HSE06 (partly with r2SCAN force constants) + T-matrix and Boltzmann transport gives Na replacing C in 3C-SiC (charge +3, Na relaxed off the site, no free-carrier scattering, 1e20 defects/cm³) (remark: the same calculation in r2SCAN missed its lab check on dopants that give free carriers; from a small supercell, whose images affect the defect strongly; rough, as an atom is too loosely held to be harmonic) a lattice thermal conductivity at 300 K (with only the defect's mass change) of 492 W/(m K).
PBEsol (partly with r2SCAN force constants) + T-matrix and Boltzmann transport predicts that Na replacing Zn in ZnInGaO4 in R3m (ordered model, charge -1, no free-carrier scattering, 1e20 defects/cm³, averaged over directions) (remark: the same calculation in r2SCAN missed its lab check on dopants that give free carriers; the change in the bonds probably reaches beyond the atoms calculated; the real, disordered material conducts heat much less well) has a lattice thermal conductivity at 300 K (with only the defect's mass change) of 22.1 W/(m K).
PBEsol (partly with r2SCAN force constants) + T-matrix and Boltzmann transport gives C replacing N in β-Si3N4 in P6_3/m (2c (on the threefold axis) N site, charge -1, no free-carrier scattering, 1e20 defects/cm³, averaged over directions) (remark: the same calculation in r2SCAN missed its lab check on dopants that give free carriers; the defect's scattering is probably a little low; the change in the bonds probably reaches beyond the atoms calculated; this method makes the pure crystal's conductivity far too high) a lattice thermal conductivity at 300 K (with only the defect's force-constant change) of 139 W/(m K).
PBEsol (partly with r2SCAN force constants) + T-matrix and Boltzmann transport gives a vacant As lattice site in ZB InAs (charge +1, no free-carrier scattering, 1e20 defects/cm³) (remark: the same calculation in r2SCAN missed its lab check on dopants that give free carriers; the defect's scattering is probably a little low; the host's gap nearly or wholly closes in this functional; a lower structure may have been missed; this charge state may not be the stable one) a lattice thermal conductivity at 300 K (free paths limited by boundaries to 20 nm) of 2.07 W/(m K), a lattice thermal conductivity at 300 K (free paths limited by boundaries to 100 nm) of 3.13 W/(m K) and a lattice thermal conductivity at 300 K (free paths limited by boundaries to 1000 nm) of 4.45 W/(m K).